formula  system  method  remark  result
alpha-alumina  complex formed by carbon incorporated on the aluminum sublattice and lanthanum incorporated on the aluminum sublattice, charge -2, spin 1/2, about C1 symmetry, nucleus: O with 1 C at 1.41 Å, 2 Al at 1.87 to 1.91 Å and 1 La at 2.19 Å, 1.41 Å from the atom with the most spin  HSE06  -  principal ¹⁷O hyperfine value (smallest in size) 0.34 MHz; principal ¹⁷O hyperfine value (middle in size) -1.80 MHz; principal ¹⁷O hyperfine value (largest in size) -30.2 MHz; core-polarization part of the isotropic ¹⁷O hyperfine coupling 5.77 MHz
the reaction Ni(EtCp)2* → Ni(cyclo[C(CHCH3)CHCHCHCH])(EtCp)* + H* on Ni/Si-terminated NiSi(111) precovered with 5.2 Cl per nm²  1.54 nm² cell  harmonic transition-state theory on RPBE//rev-vdW-DF2  the layer rearranges into a higher form than its reference, and a lower one may exist; the search may have missed a lower arrangement of the layer; any barrier to entering the layer is left out; may be too fast, as any rise to the separated fragments isn't counted  log10 of the reaction probability per collision from the gas (300 °C, if the layer doesn't block it) -19.8